First-principles data

When a surface O atom (bonded to Ga and 2 In; 2.9 Å below the adsorbate-free surface's top heavy atom) beside reacted (3-dimethylaminopropyl)dimethylindium (split into C6H15InN (on O) and CH3 (on In)) on InGaZnO₄ (amorphous, bare surface) (surface coverage 0.86 nm⁻²) is calculated with r2SCAN on r2SCAN+rVV10 geometries (remark: one small patch, and a learned potential made the glass; other products may be lower), the net Bader charge of the oxygen atom in the ground state is -1.26 e and the QTAIM charge of O in the presence of the core hole, including the hole's charge is -0.79 e.
When Si-site Sb in α-quartz SiO₂ (P3₂21) (in the q = -1 charge state) is calculated with DFT (r2SCAN), the Bader partial charge q on one oxygen atom lying 3.9 Å from the defect center is -1.63 e.
When an O atom (in C12H27HfO3; bonded to C and Hf; accepting an H bond from O; O-C 1.41 Å, O-Hf 2.01 Å) of the adsorbed product of the step O-H* + Hf(OtBu)4 → O-Hf(OtBu)3* + tBuOH on α-Al₂O₃ (0001) (hydroxylated, bridging OH: 15.3 nm⁻²) (surface coverage 0.73 nm⁻²) is calculated with r2SCAN on r2SCAN+rVV10 geometries (remark: the product may have lower forms), the net Bader charge of the oxygen atom in the ground state is -1.25 e, the QTAIM charge of O in the presence of the core hole, including the hole's charge is -0.73 e and the Bader electrons gained by the adsorbate upon core-hole creation (overestimates the charge transfer) is 0.15.
When a surface O atom (bonded to 2 Hf, and to Si of the adsorbate; 0.1 Å above the adsorbate-free surface's top heavy atom) beside reacted trisilylamine (split into SiH3 (on O) and H6NSi2 (on Hf)) on bare monoclinic HfO2(-111) (coverage 0.76 per nm²) is calculated with r2SCAN on r2SCAN+rVV10 geometries (remark: other products may be lower), the net Bader charge of the oxygen atom in the ground state is -1.51 e and the QTAIM charge of O in the presence of the core hole, including the hole's charge is -0.89 e.
We ran r2SCAN on r2SCAN+rVV10 geometries on an O atom (in Cl2HMoO2; bonded to Mo) of reacted MoO2Cl2 (split into Cl2MoO (on H and Si) and O (on Si)) on H-capped Si(111) with H bonded 1:1 to the top-layer Si atoms (surface coverage 0.87 nm⁻²) (remark: other products may be lower; less sure, as electrons probably drifted into a level that the hole pulls down) and found that its QTAIM charge of O in the presence of the core hole, including the hole's charge is -0.50 e and its Bader electrons gained by the adsorbate upon core-hole creation (overestimates the charge transfer) is 0.42.
When an O vacancy complexed with O-site C in monoclinic ZrO₂ (P2₁/c) (-2 charge state, on the oxygen site with 4 zirconium neighbors between 2.15 and 2.27 Å) is calculated with DFT (r2SCAN), the Bader partial charge q on one oxygen atom lying 3.9 Å from the defect center is -1.38 e, the Bader partial charge q on one oxygen atom lying 4.0 Å from the defect center is -1.36 e and the Bader partial charge q on one oxygen atom lying 5.4 Å from the defect center is -1.31 e.